DFT results

We ran DFT-PBE on Ni3Si [Pm-3m] (remark: doubtful) and found that its N(E) within ~0.2 eV of EF is 0.473 states/eV per atom.
We ran DFT-PBE on the Zr_Nb defect in body-centered cubic Nb (1 of 32 replaced) and found that its N(E) within ~0.4 eV of EF is 1.407 states/eV per atom.
We ran PET-OMat-S (machine-learned potential) on LaTiSi2 [Pmn21] and found that its enthalpy of formation is -0.61 eV per atom.
We ran DFT-r2SCAN on zinc-blende SnGe and found that its N(E) within ~0.4 eV of EF is 0.037 states/eV per atom, its GH is 35.87 GPa, its VRH Young's modulus is 88.37 GPa, its single-crystal elastic constant C11 is 89.17 GPa, its single-crystal elastic constant C12 is 37.77 GPa and its single-crystal elastic constant C44 is 44.86 GPa.
We ran DFT-PBE on a (100)-oriented film of MgZnF4 (thickness ≈ 13 Å, indexed as {110} in the underlying tetragonal cell, Br substituted for the outermost F) (remark: doubtful: the gap is so narrow that the bands may be crossed or inverted) and found that its calculated lowest direct bandgap is 0.022 eV.
We ran DFT (LDA) on the Br_Se defect (site 2 of 3) in Ga4TeSe3 [P3m1] (1 of 12 replaced) (remark: doubtful: it includes the strain energy of another functional's geometry) and found that its substitution energy is 0.44 eV.
We ran DFT-r2SCAN on La3Pb7 [Cmmm] and found that its atomic volume is 30.9 Å^3/atom.
When the Cd_Ga defect in Sc2InGaO6 [R3] (1 of 4 replaced) is calculated with DFT-PBEsol, the lattice parameter a is 5.338 Å, the cell parameter along the c axis is 14.13 Å, the doped-site bond distance d_avg, averaged over the 6 nearest neighbours is 2.236 Å and the relative change in mean atomic volume is 2.412 %.